First-principles data

ωB97M-V//r2SCAN+rVV10 run on amorphous HfO2 with 6.7 OH per nm², tetrakis(dimethylamido)hafnium adsorbed on a full inhibitor layer of (dimethylamino)dimethyl(3,3,3-trifluoropropyl)silane (bound by SiMe2(C2H4CF3)(NMe2) + H* → SiC5H10F3* + C2H7N; 1.7 per nm²), 1.19 nm² cell (remark: not checked against measurements; one patch of a glass that a learned potential made) finished: adsorption energy for molecular (undissociated) adsorption, negative if favorable = -0.90 eV
transition-state theory on rev-vdW-DF2//r2SCAN+rVV10 run on bare TaN(100) (cubic, distorted), MoCl5 adsorbed on a full inhibitor layer of 3-hexyne (bound by hexyne → C6H9* + ½ H2; 3.2 per nm²), less one molecule per cell,, at a gas pressure of 10 Pa, in a 1.54 nm² simulation cell (remark: not checked against measurements; its electronic state is in doubt; the ideal slab's distortion is peculiar to this cell; with estimated vibrations) finished: common logarithm of the fraction of sites occupied by the intact molecule at equilibrium at 400 °C, disregarding reactions = 0.0
transition-state theory on rev-vdW-DF2//r2SCAN+rVV10 run on clean copper (111) surface, reaction Hf(NMe2)4 → Hf(NMe2)3* + NMe2* (Hf(NMe2)4 = tetrakis(dimethylamido)hafnium) at a full inhibitor layer of isopropanol (bound by iPrOH → C3H7O* + ½ H2; 3.4 per nm²), at a gas pressure of 10 Pa, in a 1.48 nm² simulation cell (remark: not checked against measurements; from a constrained structure, not a true saddle; the inhibitors move aside, over an unknown barrier; the product can fall back, so it assumes a further step that takes 1 s; with estimated vibrations) finished: log₁₀ of the net reaction rate per surface site (s⁻¹) at 150 °C, side reactions ignored = -37.9, log₁₀ of the net reaction rate per surface site (s⁻¹) at 250 °C, side reactions ignored = -34.2, log₁₀ of the net reaction rate per surface site (s⁻¹) at 350 °C, side reactions ignored = -31.7
transition-state theory on optB88-vdW//r2SCAN+rVV10 run on bare W(110), reaction Hf(NMe2)4 → C8H23HfN4* + H* (by C-H scission; Hf(NMe2)4 = tetrakis(dimethylamido)hafnium) at a full inhibitor layer of 1-hexene (bound by BuCHCH2 → C6H11* + ½ H2; 3.4 per nm²), 1.48 nm² cell, gas at 10 Pa (remark: not checked against measurements; the inhibitors move aside, over an unknown barrier; with estimated vibrations) finished: activation energy of the reaction from the adsorbed state, from the local Arrhenius slope at 250 °C = 1.48 eV, common logarithm of the forward reaction rate coefficient (per second, from the adsorbed state) at 250 °C = -5.8, log10 of the backward rate constant (s⁻¹) at 250 °C = 4.3, log10 of the reactive sticking coefficient at 250 °C = -14.9
r2SCAN+rVV10 run on TiN(111), with a full layer of NH in the places of the next N, reaction N-H* + MoOCl4 → N-MoOCl3* + HCl, 0.93 nm² cell (remark: not checked against measurements) finished: reaction energy between isolated reactants and isolated products = -0.92 eV, ΔE, separated reactants → separated products, annealed surface = -1.45 eV
transition-state theory on ωB97M-V//r2SCAN+rVV10 run on amorphous SiO2 with 4.1×10¹⁴ OH/cm², reaction O-[C3H9Si]* + Si(OH)(OtBu)3 → O-Si(OtBu)3* + [C3H9Si]OH (Si(OH)(OtBu)3 = tris(tert-butoxy)(hydroxy)silane) at a full inhibitor layer of (dimethylamino)trimethylsilane (bound by SiMe3(NMe2) + H* → SiC3H9* + C2H7N; 2.8 per nm²), less one molecule per cell,, at a gas pressure of 10 Pa, in a 1.45 nm² simulation cell (remark: not checked against measurements; a higher saddle may lie on the way; one patch of a glass that a learned potential made; the slab has a lower form; with estimated vibrations) finished: common logarithm of the forward reaction rate coefficient (per second, from the adsorbed state) at 250 °C = -18.5
rev-vdW-DF2//r2SCAN+rVV10 run on bare Ru(0001), reaction Ru-[C4H10Si]* + HfCl4 → Ru-HfCl3* + [C4H10Si]Cl at a full inhibitor layer of butylsilane (bound by SiH3(nBu) → SiC4H10* + H2; 6.3 per nm²), 1.57 nm² cell (remark: not checked against measurements; from a constrained structure, not a true saddle; the reference layer relaxed to a lower form) finished: E_TS relative to the separated reactants = 4.64 eV, activation energy from the adsorbed state = 4.94 eV
transition-state theory on HSE06-D3(BJ)//r2SCAN+rVV10 run on 4H-SiC(0001), with one OH on each top Si atom, (1-ethyl-1,4-cyclohexadiene)(ethylbenzene)ruthenium adsorbed, 0.98 nm² cell (remark: not checked against measurements; crowded by its periodic images; on the hexagonally stacked one of this polytype's two terraces) finished: Arrhenius activation energy E_a,des for desorption of the intact molecule, T = 250 °C = 0.82 eV, log10(k_des/s⁻¹) for molecular desorption at 150 °C = 8.3, log10(k_des/s⁻¹) for molecular desorption at 250 °C = 10.2, log10(k_des/s⁻¹) for molecular desorption at 350 °C = 11.4, log10(k_des/s⁻¹) for molecular desorption at 450 °C = 12.3